formula, space group, case, method, surface energy per unit area [J m-2]
scandium indium selenide (Sc2InSe), P63/mmc, "(11-20) surface, 7.3 Å slab", GGA-PBEsol, 1.0